Relaxed structures from a DFT study of interstitial H near the interface of Al2O3 on Al0.25Ga0.75N(0001)

They can include metastable forms and reference structures, such as a clean host or a free molecule. Learned potentials proposed many of the starting structures, and made any amorphous part.

A periodic cell (Al71Ga56H5N75O79, charge +1), relaxed in r2SCAN:
286
Lattice="11.4785 0 0 -0.4415 11.47 0 -0.3357 -0.4538 23.5157" pbc="T T T"
N 3.505 0.878 0.008
N 5.589 3.179 0.025
N 0.804 10.082 0.044
N 8.733 2.397 0.141
N 2.537 3.994 0.117
N 10.956 4.793 0.105
N 7.852 5.492 0.06
N 0.366 1.68 0.191
N 4.721 6.281 0.195
N 6.932 8.585 0.176
N 3.962 9.316 0.233
N 6.557 0.152 0.287
N 1.743 7.075 0.271
N 10.047 7.839 0.319
N 9.127 10.915 0.318
Al 5.206 1.452 0.677
Ga 2.193 2.173 0.696
Ga 10.482 3.006 0.733
Ga 7.359 3.718 0.668
Ga 2.573 10.598 0.711
Ga 4.331 4.458 0.751
Ga 1.224 5.249 0.79
Ga 9.577 5.997 0.796
Ga 6.547 6.758 0.767
Al 3.497 7.564 0.828
Ga 0.36 8.346 0.835
Al 5.677 9.828 0.837
Ga 10.966 11.334 0.787
Al 8.299 0.714 0.859
Ga 8.675 9.087 0.886
N 5.215 1.384 2.621
N 8.259 0.678 2.741
N 2.178 2.143 2.7
N 10.525 2.966 2.698
N 7.403 3.724 2.676
N 4.315 4.478 2.725
N 6.524 6.792 2.728
N 3.405 7.547 2.721
N 5.669 9.885 2.73
N 2.558 10.627 2.676
N 10.96 11.372 2.741
N 1.244 5.295 2.755
N 9.616 6.011 2.757
N 0.397 8.302 2.782
N 8.731 9.088 2.807
Al 3.498 0.875 3.183
Al 6.53 0.171 3.311
Ga 0.376 1.695 3.326
Ga 8.736 2.472 3.33
Ga 5.647 3.185 3.293
Ga 2.547 3.963 3.316
Ga 7.835 5.5 3.343
Ga 4.756 6.274 3.339
Ga 3.883 9.346 3.323
Ga 10.949 4.746 3.367
Al 1.687 7.044 3.355
Ga 10.072 7.804 3.367
Ga 6.958 8.572 3.389
Ga 0.814 10.11 3.371
Ga 9.175 10.886 3.375
N 3.566 0.822 5.133
H 3.196 1.774 5.13
N 6.568 0.157 5.218
N 0.253 1.732 5.307
N 8.752 2.477 5.297
N 5.634 3.209 5.264
N 2.525 3.978 5.298
N 10.922 4.71 5.339
N 7.809 5.547 5.302
N 4.788 6.307 5.304
N 1.667 7.058 5.259
N 10.039 7.843 5.324
N 6.991 8.556 5.344
N 3.843 9.399 5.282
N 0.831 10.148 5.326
N 9.186 10.835 5.335
Ga 8.31 0.671 5.921
Ga 5.299 1.417 5.908
Al 10.428 2.981 5.944
Ga 7.403 3.746 5.908
Ga 4.322 4.506 5.898
Ga 1.197 5.319 5.949
Ga 9.597 6.038 5.916
Al 6.528 6.806 5.901
Ga 3.436 7.588 5.908
Ga 0.343 8.344 5.928
Al 8.735 9.084 5.921
Ga 5.644 9.859 5.904
Al 2.546 10.617 5.917
Ga 11.383 -0.092 5.97
Ga 1.754 2.466 6.146
N 5.162 1.453 7.84
N 4.265 4.502 7.834
N 6.532 6.813 7.789
N 8.753 9.104 7.818
N 2.566 10.63 7.807
N -0.06 -0.039 7.923
N 8.286 0.712 7.879
N 10.492 2.912 7.856
N 7.435 3.707 7.862
N 1.25 5.239 7.921
N 9.617 6.021 7.858
N 3.432 7.636 7.859
N 0.348 8.331 7.876
N 5.586 9.883 7.851
N 2.024 2.26 7.993
Ga 5.629 3.247 8.446
Ga 4.761 6.314 8.415
Ga 6.963 8.623 8.438
Ga 6.507 0.192 8.508
Ga 3.403 0.929 8.51
Al 8.738 2.455 8.47
Al 2.58 4.017 8.527
Ga 10.9 4.733 8.515
Ga 7.838 5.532 8.469
Ga 1.679 7.074 8.51
Ga 10.057 7.802 8.507
Al 3.859 9.39 8.465
Ga 0.806 10.105 8.542
Ga 9.188 10.883 8.507
Al 0.285 1.685 8.603
N 8.776 2.474 10.349
N 4.767 6.29 10.331
N 5.603 3.28 10.375
N 2.655 3.998 10.413
N 7.812 5.545 10.414
N 6.937 8.707 10.369
N 3.853 9.428 10.358
N 9.212 10.89 10.448
N 6.458 0.215 10.461
N 3.363 0.906 10.47
N 0.293 1.689 10.521
N 10.876 4.704 10.48
N 1.693 7.043 10.477
N 10.063 7.768 10.45
N 0.849 10.057 10.5
Ga 7.406 3.725 10.924
Ga 1.23 5.22 10.905
Ga 5.123 1.525 11.036
Al 4.39 4.577 11
Ga 6.504 6.874 10.961
Ga 3.496 7.611 10.977
Ga 8.745 9.112 11.007
Al 5.595 9.915 10.992
Ga 8.277 0.69 11.073
Ga 2.082 2.242 11.085
Al 10.45 2.944 11.066
Al 2.553 10.611 11.111
Ga -0.067 -0.183 11.203
Ga 9.539 6.02 11.179
Ga 0.338 8.267 11.152
H 8.303 0.685 12.605
O 1.17 5.004 12.726
O 6.605 7.352 12.723
O 5.337 9.914 12.728
O 4.732 2.034 12.846
O 7.34 3.37 12.751
O 4.755 4.776 12.752
O 3.878 7.486 12.776
O 9.073 8.961 12.823
O 10.405 2.989 12.881
O 2.594 10.794 12.901
O 1.871 2.437 12.993
O 9.009 6.108 13.006
O 0.239 7.879 13.045
O -0.242 10.726 12.993
Al 5.696 3.394 13.633
Al 8.163 7.648 13.562
Al 0.51 3.584 13.683
Al 5.329 8.3 13.7
Al 8.758 2.855 13.762
Al 3.996 6.042 13.805
Al 0.844 6.384 13.794
Al 4.169 10.745 13.835
Al 3.319 2.176 13.993
Al 10.578 9.189 13.959
Al 1.147 11.158 14.191
O 8.698 1.279 14.621
O -0.354 5.344 14.595
O 2.415 6.177 14.657
O 5.556 0.408 14.814
O 4.154 3.548 14.839
Al 9.343 5.703 14.798
O 6.974 8.566 14.755
O 5.112 6.782 14.916
O 4.247 9.312 14.864
O 3.109 0.688 14.99
O 9.617 7.601 14.983
O 0.449 0.805 15.061
O 6.702 2.915 15.083
O 9.039 3.953 15.062
O 0.758 9.648 15.118
O 9.483 10.194 15.121
Al 10.176 0.448 15.263
Al 7.056 1.088 15.44
O 0.877 3.358 15.408
O 7.533 5.855 15.517
Al 8.009 9.55 15.85
Al 6.52 7.237 16.011
Al 7.507 4.142 16.184
Al -0.106 4.745 16.337
Al 4.524 0.76 16.355
Al 2.363 6.359 16.427
O 7.274 11.018 16.416
Al 0.563 1.932 16.556
Al 4.356 3.871 16.584
Al 4.04 9.035 16.555
O 2.526 8.106 16.737
O 10.318 1.285 16.785
O 9.755 5.694 16.817
Al 1 9.118 16.773
O 0.742 6.157 16.871
Al 9.66 7.477 16.907
O 6.157 1.349 17.04
O 7.998 8.17 16.979
O 3.819 2.273 17.121
O 5.937 4.43 17.222
O 5.32 7.951 17.22
O 3.272 5.119 17.292
O 10.816 8.784 17.297
O 3.961 10.666 17.296
O -0.199 3.415 17.553
O 8.494 3.707 17.669
Al 7.166 0.3 17.939
O 1.523 1.329 17.995
Al 9.615 2.389 17.955
O 1.581 9.812 18.36
Al 9.085 5.252 18.556
O 8.49 1.115 18.658
Al 3.265 2.233 18.799
O 9.735 7.12 18.864
Al 5.076 7.58 18.939
Al 5.896 4.546 19.044
Al 10.281 9.208 18.972
Al 1.526 -0.083 19.098
O 5.906 10.709 19.089
O 2.111 3.592 19.213
Al 2.93 5.222 19.239
O 8.686 10.023 19.203
Al 4.092 10.572 19.21
O -0.625 10.922 19.178
Al 0.284 3.361 19.335
O 4.654 5.918 19.305
O 3.753 8.73 19.266
O 1.693 6.562 19.352
O 3.406 0.529 19.471
O 10.564 2.061 19.482
O 4.793 3.189 19.518
O 10.647 4.842 19.504
Al 1.955 8.366 19.515
Al 9.853 0.391 19.559
O 7.532 5.127 19.568
Al -0.171 6.576 19.689
Al 7.112 9.602 19.713
O 6.508 8.006 19.797
O 0.129 8.432 19.946
O 1.587 -0.346 21.016
O 6.714 1.981 21.213
O 0.549 3.517 21.22
O 3.043 5.039 21.172
O 3.993 10.528 21.186
O 9.3 0.522 21.288
O 2.055 8.582 21.339
O 3.411 2.202 21.428
Al 5.229 2.848 21.393
O 5.798 4.669 21.413
Al 3.19 0.374 21.528
O 8.934 3.762 21.464
Al 7.593 5.041 21.497
O 10.833 6.289 21.458
O 7.235 9.671 21.488
O 8.026 6.834 21.598
O 4.833 7.548 21.588
O 10.022 9.189 21.608
Al 0.475 9.51 21.607
Al 2.243 3.552 21.742
Al 10.594 4.464 21.693
Al 6.633 7.983 21.739
Al 8.337 2.031 21.753
Al 4.475 5.804 21.838
Al 3.682 8.912 21.879
Al 9.634 7.453 22.004
Al 8.75 10.387 22.012
H 0.023 1.205 22.684
H 6.261 -0.334 22.777
H 1.369 6.641 22.765

A periodic cell (Al71Ga56H5N75O79, charge +1), relaxed in r2SCAN:
286
Lattice="11.4785 0 0 -0.4415 11.47 0 -0.3357 -0.4538 23.5157" pbc="T T T"
N 3.493 0.894 0.015
N 5.569 3.186 0.034
N 8.722 2.413 0.148
N 2.526 4.007 0.116
N 10.95 4.813 0.087
N 7.84 5.514 0.052
N 0.801 10.099 0.06
N 0.363 1.683 0.177
N 4.708 6.298 0.196
N 6.918 8.606 0.184
N 6.535 0.175 0.319
N 1.734 7.092 0.268
N 10.038 7.854 0.323
N 3.947 9.338 0.253
N 9.111 10.931 0.331
Ga 7.334 3.743 0.645
Al 5.172 1.468 0.719
Ga 2.184 2.186 0.711
Ga 10.495 3.022 0.694
Ga 4.316 4.474 0.755
Ga 1.218 5.265 0.784
Ga 9.569 6.008 0.787
Ga 6.532 6.776 0.766
Al 3.484 7.581 0.833
Ga 0.354 8.361 0.84
Ga 2.563 10.632 0.75
Ga 10.956 11.345 0.794
Al 8.282 0.73 0.866
Ga 8.663 9.098 0.891
Al 5.662 9.846 0.853
N 7.376 3.767 2.647
N 5.174 1.401 2.678
N 2.153 2.172 2.694
N 10.548 2.991 2.657
N 4.308 4.499 2.722
N 1.239 5.314 2.744
N 9.608 6.02 2.75
N 6.511 6.817 2.727
N 3.393 7.567 2.725
N 5.659 9.909 2.747
N 2.547 10.677 2.719
N 10.943 11.377 2.747
N 8.245 0.719 2.766
N 0.392 8.314 2.786
N 8.72 9.102 2.816
Ga 8.758 2.554 3.192
Al 6.505 0.196 3.325
Al 3.442 0.937 3.33
Ga 0.367 1.702 3.334
Ga 5.632 3.207 3.301
Ga 2.541 3.982 3.328
Ga 7.824 5.531 3.334
Ga 4.744 6.292 3.34
Ga 3.861 9.37 3.33
Ga 10.956 4.763 3.358
Al 1.68 7.05 3.362
Ga 10.071 7.81 3.362
Ga 6.946 8.59 3.394
Ga 0.806 10.119 3.387
Ga 9.16 10.903 3.369
H 8.129 1.868 5.172
N 8.769 2.66 5.199
N 6.521 0.167 5.25
N 3.409 0.896 5.253
N 0.298 1.708 5.301
N 5.645 3.218 5.271
N 2.532 3.971 5.286
N 10.917 4.688 5.325
N 7.803 5.598 5.295
N 4.787 6.315 5.304
N 1.657 7.027 5.264
N 10.051 7.812 5.319
N 3.818 9.378 5.289
N 0.822 10.123 5.339
N 9.193 10.781 5.342
N 6.983 8.574 5.356
Ga 5.167 1.442 5.915
Ga 2.093 2.188 5.939
Al 10.522 2.95 5.944
Ga 7.358 3.846 5.928
Ga 4.301 4.509 5.882
Ga 1.214 5.248 5.943
Ga 9.61 6.014 5.914
Al 6.512 6.824 5.908
Ga 3.412 7.568 5.913
Ga 0.352 8.32 5.934
Al 8.754 9.011 5.928
Ga 5.582 9.822 5.917
Al 2.544 10.631 5.925
Ga -0.075 -0.092 5.972
Ga 8.211 0.247 6.117
N 10.483 2.886 7.842
N 4.264 4.49 7.824
N 6.529 6.804 7.795
N 8.752 9.087 7.824
N 2.566 10.602 7.825
N -0.06 -0.061 7.925
N 8.278 0.667 7.937
N 5.156 1.442 7.859
N 2.048 2.221 7.916
N 7.434 3.697 7.86
N 1.242 5.216 7.918
N 9.613 6.001 7.856
N 3.426 7.617 7.864
N 0.345 8.309 7.883
N 5.579 9.869 7.864
Ga 5.619 3.236 8.447
Ga 4.752 6.294 8.417
Ga 3.382 0.918 8.518
Al 0.326 1.681 8.549
Al 8.741 2.445 8.462
Al 2.566 3.964 8.479
Ga 10.901 4.71 8.506
Ga 7.838 5.526 8.48
Ga 1.674 7.043 8.509
Ga 10.062 7.776 8.516
Ga 6.959 8.608 8.454
Al 3.845 9.367 8.48
Ga 0.813 10.082 8.546
Ga 6.456 0.179 8.553
Ga 9.229 10.844 8.557
N 8.77 2.454 10.34
N 4.764 6.274 10.332
N 5.601 3.265 10.376
N 2.65 3.974 10.386
N 7.809 5.529 10.42
N 6.935 8.692 10.381
N 3.852 9.408 10.372
N 6.45 0.199 10.489
N 3.361 0.886 10.484
N 0.297 1.675 10.493
N 10.871 4.685 10.473
N 1.689 7.023 10.479
N 10.059 7.75 10.457
N 0.848 10.039 10.506
N 9.214 10.871 10.476
Ga 7.402 3.708 10.924
Ga 1.232 5.194 10.892
Ga 5.111 1.515 11.049
Al 4.379 4.558 10.99
Ga 6.497 6.855 10.971
Ga 3.49 7.589 10.983
Ga 8.743 9.09 11.023
Al 5.59 9.894 11.009
Ga 8.275 0.678 11.082
Ga 2.078 2.228 11.075
Al 10.452 2.922 11.052
Al 2.551 10.594 11.122
Ga -0.056 -0.189 11.206
Ga 9.539 6 11.185
Ga 0.338 8.249 11.155
H 8.31 0.683 12.613
O 4.748 4.764 12.744
O 1.165 4.992 12.718
O 6.601 7.336 12.732
O 5.337 9.897 12.742
O 7.337 3.356 12.751
O 3.875 7.47 12.782
O 9.069 8.948 12.836
O 4.726 2.029 12.855
O 10.401 2.974 12.872
O 2.592 10.78 12.913
O 1.863 2.427 12.989
O 9.006 6.097 13.01
O 0.236 7.871 13.049
O -0.244 10.722 12.998
Al 5.69 3.39 13.632
Al 8.158 7.634 13.573
Al 0.505 3.573 13.678
Al 5.322 8.283 13.71
Al 8.759 2.846 13.758
Al 3.991 6.022 13.809
Al 0.841 6.372 13.789
Al 4.167 10.73 13.843
Al 3.309 2.176 13.996
Al 10.576 9.183 13.966
Al 1.142 11.155 14.197
O 8.689 1.274 14.625
O -0.357 5.335 14.592
O 2.408 6.168 14.657
O 5.546 0.401 14.818
O 4.141 3.557 14.839
Al 9.341 5.695 14.804
O 6.966 8.556 14.762
O 5.105 6.765 14.923
O 4.242 9.299 14.873
O 3.096 0.694 14.999
O 9.614 7.593 14.988
O 0.439 0.799 15.067
O 6.688 2.914 15.086
O 9.032 3.944 15.062
O 0.75 9.644 15.122
O 9.474 10.189 15.126
Al 10.166 0.442 15.269
Al 7.045 1.085 15.441
O 0.871 3.352 15.407
O 7.53 5.851 15.517
Al 7.999 9.545 15.854
Al 6.513 7.228 16.019
Al 7.499 4.139 16.184
Al -0.107 4.742 16.335
Al 4.513 0.761 16.358
Al 2.357 6.36 16.426
O 7.266 11.014 16.42
Al 0.555 1.93 16.557
Al 4.348 3.876 16.584
Al 4.033 9.035 16.566
O 2.518 8.107 16.742
O 10.309 1.286 16.788
O 9.752 5.689 16.816
Al 0.993 9.118 16.777
O 0.737 6.155 16.871
Al 9.656 7.473 16.91
O 6.149 1.349 17.041
O 7.992 8.164 16.984
O 3.814 2.278 17.124
O 5.929 4.436 17.223
O 5.314 7.949 17.226
O 3.266 5.124 17.295
O 10.809 8.785 17.3
O 3.953 10.668 17.3
O -0.206 3.417 17.554
O 8.484 3.709 17.672
Al 7.158 0.301 17.941
O 1.515 1.335 17.999
Al 9.606 2.391 17.956
O 1.57 9.817 18.364
Al 9.078 5.254 18.557
O 8.481 1.118 18.661
Al 3.259 2.24 18.802
O 9.728 7.116 18.86
Al 5.066 7.588 18.947
Al 5.886 4.554 19.044
Al 10.277 9.221 18.97
Al 1.521 -0.076 19.103
O 5.898 10.716 19.095
O 2.104 3.599 19.211
Al 2.92 5.23 19.241
O 8.68 10.027 19.21
Al 4.083 10.579 19.216
O -0.633 10.933 19.18
Al 0.279 3.362 19.335
O 4.645 5.926 19.311
O 3.743 8.739 19.267
O 1.682 6.571 19.355
O 3.398 0.535 19.473
O 10.554 2.068 19.485
O 4.787 3.195 19.521
O 10.639 4.843 19.514
Al 1.944 8.375 19.523
Al 9.844 0.398 19.564
O 7.522 5.137 19.569
Al -0.181 6.585 19.69
Al 7.105 9.612 19.722
O 6.495 8.018 19.807
O 0.115 8.441 19.952
O 1.579 -0.335 21.022
O 6.7 1.987 21.223
O 0.541 3.521 21.217
O 3.032 5.047 21.173
O 3.983 10.538 21.195
O 9.289 0.534 21.293
O 2.044 8.593 21.346
O 3.399 2.21 21.427
Al 5.215 2.855 21.396
O 5.786 4.678 21.418
Al 3.181 0.384 21.541
O 8.919 3.772 21.464
Al 7.582 5.059 21.496
O 10.819 6.304 21.455
O 7.226 9.686 21.496
O 8.016 6.853 21.6
O 4.819 7.564 21.598
O 10.017 9.208 21.624
Al 0.468 9.524 21.62
Al 2.232 3.56 21.745
Al 10.584 4.477 21.674
Al 6.619 8 21.747
Al 8.324 2.043 21.755
Al 4.462 5.817 21.838
Al 3.667 8.928 21.898
Al 9.625 7.47 22.008
Al 8.74 10.402 22.023
H 0.037 1.192 22.67
H 6.227 -0.297 22.807
H 1.363 6.662 22.763

A periodic cell (Al71Ga56H5N75O79, charge +1), relaxed in r2SCAN:
286
Lattice="11.4785 0 0 -0.4415 11.47 0 -0.3357 -0.4538 23.5157" pbc="T T T"
N 3.485 0.882 0.013
N 5.567 3.174 0.04
N 2.523 3.996 0.118
N 10.944 4.794 0.102
N 7.837 5.493 0.066
N 0.797 10.085 0.059
N 0.354 1.676 0.184
N 8.716 2.393 0.152
N 4.706 6.287 0.201
N 6.915 8.589 0.185
N 6.522 0.156 0.303
N 1.729 7.077 0.273
N 10.035 7.836 0.326
N 3.941 9.324 0.251
N 9.112 10.911 0.32
Al 5.165 1.455 0.714
Ga 2.179 2.176 0.711
Ga 10.481 3.005 0.715
Ga 7.332 3.721 0.658
Ga 2.559 10.619 0.749
Al 8.271 0.698 0.84
Ga 4.314 4.463 0.757
Ga 1.214 5.252 0.789
Ga 9.565 5.994 0.799
Ga 6.531 6.76 0.771
Al 3.48 7.57 0.836
Ga 0.35 8.348 0.842
Al 5.656 9.828 0.85
Ga 10.954 11.333 0.79
Ga 8.661 9.083 0.889
N 8.226 0.654 2.734
N 5.163 1.39 2.667
N 2.145 2.166 2.695
N 10.512 2.962 2.686
N 7.382 3.723 2.676
N 4.306 4.489 2.724
N 6.513 6.796 2.734
N 3.389 7.556 2.728
N 5.651 9.889 2.742
N 2.544 10.665 2.716
N 10.943 11.369 2.742
N 1.232 5.301 2.751
N 9.603 6.003 2.765
N 0.386 8.302 2.789
N 8.719 9.084 2.813
Ga 8.717 2.438 3.193
Al 6.485 0.178 3.318
Al 3.434 0.927 3.325
Ga 0.364 1.692 3.341
Ga 5.621 3.191 3.304
Ga 2.539 3.973 3.333
Ga 7.817 5.503 3.342
Ga 4.741 6.282 3.345
Ga 3.858 9.36 3.336
Ga 10.952 4.744 3.361
Al 1.676 7.043 3.366
Ga 10.065 7.799 3.372
Ga 6.944 8.578 3.394
Ga 0.803 10.109 3.386
Ga 9.166 10.879 3.366
H 9.068 3.574 4.933
N 6.524 0.199 5.228
N 3.406 0.89 5.248
N 0.332 1.707 5.309
N 8.82 2.624 5.258
N 5.609 3.213 5.272
N 2.528 3.975 5.291
N 10.919 4.694 5.341
N 7.802 5.538 5.312
N 4.791 6.317 5.307
N 1.661 7.036 5.268
N 10.03 7.838 5.328
N 6.987 8.571 5.35
N 3.838 9.39 5.292
N 0.822 10.122 5.337
N 9.172 10.858 5.331
Ga 8.255 0.585 5.95
Ga 5.158 1.43 5.907
Ga 2.117 2.187 5.948
Ga 4.29 4.52 5.89
Ga 1.223 5.264 5.95
Ga 9.603 6.034 5.931
Al 6.522 6.818 5.906
Ga 3.425 7.584 5.914
Ga 0.346 8.324 5.936
Al 8.734 9.082 5.925
Ga 5.622 9.861 5.911
Al 2.547 10.629 5.923
Ga -0.075 -0.089 5.966
Al 10.617 2.948 6.013
Ga 7.287 3.787 5.982
N 4.267 4.5 7.83
N 6.535 6.814 7.793
N 8.754 9.109 7.819
N 2.568 10.609 7.822
N -0.053 -0.048 7.92
N 8.292 0.729 7.862
N 5.159 1.451 7.852
N 2.061 2.229 7.924
N 10.511 2.904 7.883
N 7.429 3.705 7.891
N 1.25 5.229 7.924
N 9.616 6.015 7.867
N 3.434 7.628 7.864
N 0.348 8.317 7.883
N 5.589 9.887 7.855
Ga 4.758 6.305 8.418
Ga 6.964 8.625 8.444
Ga 6.494 0.2 8.51
Ga 3.394 0.92 8.521
Al 8.753 2.463 8.477
Ga 5.609 3.237 8.465
Al 2.571 3.973 8.487
Ga 10.912 4.736 8.526
Ga 7.839 5.541 8.486
Ga 1.681 7.058 8.511
Ga 10.06 7.801 8.513
Al 3.857 9.382 8.473
Ga 0.813 10.092 8.543
Ga 9.207 10.885 8.509
Al 0.345 1.682 8.569
N 4.769 6.282 10.334
N 8.778 2.469 10.351
N 5.603 3.274 10.388
N 2.655 3.983 10.393
N 7.813 5.54 10.425
N 6.939 8.702 10.374
N 3.858 9.419 10.366
N 9.213 10.889 10.446
N 6.465 0.21 10.462
N 3.37 0.893 10.485
N 0.307 1.683 10.504
N 10.878 4.701 10.486
N 1.695 7.034 10.48
N 10.062 7.764 10.455
N 0.851 10.047 10.503
Ga 7.406 3.72 10.93
Ga 1.24 5.206 10.9
Ga 5.123 1.516 11.044
Al 4.382 4.568 10.997
Ga 6.502 6.869 10.968
Ga 3.497 7.603 10.98
Ga 8.747 9.11 11.009
Al 5.597 9.91 10.996
Ga 8.281 0.687 11.077
Ga 2.088 2.233 11.082
Al 10.461 2.933 11.058
Al 2.554 10.6 11.119
Ga -0.058 -0.183 11.197
Ga 9.542 6.015 11.187
Ga 0.341 8.259 11.153
H 8.312 0.681 12.608
O 1.173 4.997 12.725
O 6.603 7.349 12.728
O 5.338 9.912 12.733
O 7.34 3.364 12.756
O 4.748 4.77 12.751
O 3.877 7.481 12.779
O 9.071 8.96 12.826
O 4.734 2.027 12.854
O 10.408 2.98 12.877
O 2.591 10.784 12.91
O 1.872 2.431 12.994
O 9.006 6.106 13.011
O 0.236 7.875 13.047
O -0.245 10.727 12.993
Al 5.693 3.392 13.635
Al 8.161 7.647 13.566
Al 0.513 3.576 13.681
Al 5.326 8.295 13.704
Al 8.763 2.85 13.76
Al 3.992 6.035 13.808
Al 0.842 6.378 13.792
Al 4.167 10.739 13.84
Al 3.318 2.172 13.996
Al 10.577 9.189 13.959
Al 1.143 11.156 14.192
O 8.693 1.277 14.624
O -0.357 5.343 14.595
O 2.411 6.174 14.659
O 5.552 0.403 14.821
O 4.147 3.549 14.842
Al 9.34 5.7 14.801
O 6.97 8.563 14.76
O 5.108 6.776 14.92
O 4.244 9.307 14.868
O 3.103 0.688 14.995
O 9.61 7.599 14.986
O 0.443 0.802 15.066
O 6.693 2.914 15.089
O 9.035 3.95 15.063
O 0.75 9.646 15.12
O 9.477 10.192 15.123
Al 10.17 0.445 15.266
Al 7.05 1.087 15.444
O 0.871 3.355 15.41
O 7.529 5.852 15.521
Al 8.003 9.548 15.853
Al 6.514 7.233 16.015
Al 7.501 4.14 16.185
Al -0.11 4.743 16.337
Al 4.517 0.757 16.359
Al 2.357 6.357 16.428
O 7.27 11.016 16.421
Al 0.556 1.93 16.559
Al 4.348 3.87 16.586
Al 4.033 9.033 16.559
O 2.519 8.105 16.74
O 10.312 1.283 16.788
O 9.751 5.691 16.819
Al 0.993 9.116 16.775
O 0.737 6.153 16.875
Al 9.653 7.474 16.909
O 6.151 1.347 17.044
O 7.992 8.169 16.985
O 3.813 2.273 17.125
O 5.929 4.43 17.225
O 5.313 7.948 17.224
O 3.266 5.119 17.296
O 10.809 8.782 17.3
O 3.954 10.665 17.301
O -0.206 3.414 17.556
O 8.486 3.706 17.672
Al 7.158 0.297 17.943
O 1.516 1.33 18.001
Al 9.607 2.387 17.957
O 1.571 9.811 18.364
Al 9.077 5.25 18.559
O 8.482 1.113 18.663
Al 3.255 2.231 18.801
O 9.726 7.115 18.866
Al 5.065 7.58 18.944
Al 5.886 4.546 19.045
Al 10.275 9.21 18.973
Al 1.519 -0.084 19.103
O 5.898 10.708 19.094
O 2.103 3.592 19.215
Al 2.92 5.222 19.243
O 8.679 10.02 19.216
Al 4.082 10.571 19.215
O -0.634 10.924 19.18
Al 0.277 3.359 19.337
O 4.645 5.917 19.312
O 3.743 8.731 19.269
O 1.683 6.563 19.357
O 3.397 0.527 19.475
O 10.555 2.061 19.486
O 4.785 3.188 19.523
O 10.636 4.838 19.513
Al 1.945 8.367 19.521
Al 9.845 0.391 19.564
O 7.521 5.125 19.574
Al -0.181 6.576 19.693
Al 7.103 9.6 19.719
O 6.495 8.005 19.805
O 0.118 8.432 19.951
O 1.576 -0.347 21.021
O 6.699 1.979 21.225
O 0.539 3.515 21.221
O 3.032 5.038 21.176
O 3.981 10.529 21.195
O 9.289 0.523 21.294
O 2.043 8.582 21.346
O 3.399 2.202 21.431
Al 5.212 2.846 21.395
O 5.785 4.668 21.424
Al 3.177 0.374 21.54
O 8.919 3.759 21.471
Al 7.579 5.042 21.5
O 10.82 6.29 21.461
O 7.224 9.671 21.495
O 8.012 6.836 21.606
O 4.818 7.553 21.599
O 10.016 9.188 21.62
Al 0.468 9.51 21.619
Al 2.231 3.551 21.746
Al 10.582 4.464 21.687
Al 6.618 7.986 21.747
Al 8.323 2.03 21.757
Al 4.46 5.807 21.843
Al 3.665 8.917 21.896
Al 9.623 7.452 22.011
Al 8.742 10.384 22.012
H 0.022 1.195 22.677
H 6.201 -0.32 22.792
H 1.358 6.647 22.767
